First-principles data

Crystal, Space group, Case, Method, Remark, Result
a-GaZnO (Ga:Zn = 2:1), -, "O atom (bonded to 3 Ga; 3.04 Å from the defect) at interstitial H (charge -1; as H on metal; nearest metals Ga at 1.5 Å, Zn at 2.4 Å, Ga at 2.5 Å, Ga at 2.9 Å and Ga at 3.3 Å)", r2SCAN meta-GGA, "such values missed their lab check; a learned potential made the glass; usually not the lowest form at this charge; the sign means little, as η is near 1", C_Q (e²qQ/h) of ¹⁷O -5.47 MHz; EFG asymmetry parameter η 1
"tetragonal P42/nmc Hf0.5Zr0.5O2 with Ba and W substituting 6.25% and 6.25% of the cations, respectively", -, "zero external stress, random alloy modelled by one Hf14Zr14Ba2W2O64 SQS", HSE06 hybrid DFT, "not checked against measurements; the tetragonal cell is distorted, and is tetragonal only on average", orientationally averaged ε∞ 4.57
amorphous In-Zn oxide (In:Zn = 1:5), -, "O atom (neighbours Zn at 2.08 Å (which has 4 O), In at 2.08 Å (5 O), In at 2.15 Å (4 O), In at 2.25 Å (5 O); 3.57 Å from the defect) at an O vacancy holding one H (charge 0; as H on metal; the missing O was bonded to 1 In and 3 Zn; nearest metals Zn at 1.9 Å, Zn at 2.2 Å, Zn at 2.2 Å, In at 2.7 Å and Zn at 3.1 Å)", LAK on r²SCAN geometries, a learned potential made the glass; it may ionize in a larger cell; this form is never the stable one in HSE06, integrated s spin density within the atom's PAW sphere 0.007 electrons; p-orbital spin population in the atom's PAW sphere 0.062 electrons
the reaction SiH2I2* → SiH2I* + I* on Si-terminated C54-TiSi2(111) precovered with 3.7 N(CH3)2 per nm², -, 1.36 nm² cell, RPBE//rev-vdW-DF2, "it may split as it lands; the layer rearranges into a higher form than its reference, and a lower one may exist; the reactant is unbound in this method, so this means little", reaction barrier measured from the adsorbed reactant 1.55 eV
"AlClI* → AlI* + Cl* step on the (001) face of Al/Cu-terminated η2-CuAl, indexed with b < c < a", -, -, rev-vdW-DF2, -, "length of the breaking Al-Cl bond in the transition state 3.01 Å; magnitude of the imaginary frequency at the transition state in the rigid-slab approximation 61 cm⁻¹; Q_ads^TS (Bader, net) -0.99 e; E_ZPE(TS) − E_ZPE(IS) -0.02 eV"
CF2 adsorbed on Co(0001) precovered with 1 ML H in fcc hollows, -, "non-dissociative adsorption, θ = 1.19 nm⁻²", rev-vdW-DF2, "at best metastable, as a reacted form is lower in r2SCAN+rVV10", "min. d(C–Co), adsorbate C to surface Co 1.94 Å"
4H-silicon carbide, No. 186, "complex formed by substitutional phosphorus on the silicon site and substitutional arsenic on the silicon site, 4H structure, net charge 0, Cs-symmetric geometry", r2SCAN meta-GGA, the structure may be metastable in r2SCAN, length of the shortest P–C bond at the defect center 1.681 Å; net integrated spin magnetization 0 Bohr magnetons
InP (space group F-43m) doped with 6.1×10²⁰ cm⁻³ Sb occupying 3.12% of the P sublattice, -, "non-SOC calculation, ordered array of charge-neutral dopants, undoped r2SCAN+rVV10 cell parameters", TASK on r²SCAN geometries, the same calculation in HSE06 missed its lab check, theoretical doping-induced band gap change between the host-like band edges -0.053 eV
Ge(100)-2×1 saturated with one OH and one H per dimer (OH groups aligned on one side of the row), -, "band of the antisymmetric Hf-N stretch of N bonded to two C and Hf (mixed with the rock of CH3 bonded to N; symmetric N-C stretch of CH3 bonded to N; one mode per cell) at the reacting site after the step O-H* + Hf(NMe2)4 → O-Hf(NMe2)3* + HNMe2, cell area 1.3 nm²", DFT (PBEsol), another conformer than in r2SCAN+rVV10; the product may have lower forms, vibrational frequency in the harmonic approximation 528 cm⁻¹
transition state of the gas-phase protolysis MoH2(EtCp)2 + N2H4 → MoH2(NH2NH)(EtCp) + EtCpH, -, singlet path; EtCpH: 1-ethylcyclopentadiene, ωB97X-D3(BJ), -, imag. freq. (abs. value) 1232 cm⁻¹; total Hirshfeld charge of the reactant 1 fragment -0.18 e
an extra Ni atom in organosilicate glass (SiCOH) with CH2 as a quarter of its bridges, -, "charge +2, mean over cells' lowest sites", r2SCAN meta-GGA, the glass is a bond-switching model, Bader partial charge of nickel 1.33 e; net spin magnetization 2 Bohr magnetons
"hydroxylated bixbyite In2O3(111), with 3.4 bridging OH per nm²", -, "surface In atom (bonded to 5 O, and to N of the adsorbate; 1.5 Å below the adsorbate-free surface's top heavy atom) beside the adsorbed product of the step O-H* + Ta(NMe2)5 → O-Ta(NMe2)4* + HNMe2, coverage 0.56 per nm²", PBEsol ΔSCF on r²SCAN+rVV10 geometries, "its lab check passed, but had no case like this; its calibration, in a metal, may not carry over; the product may have lower forms", "In 3d5/2 binding energy (referenced to the vacuum level of the adsorbate-free surface, calibrated to one measured line) 448.27 eV"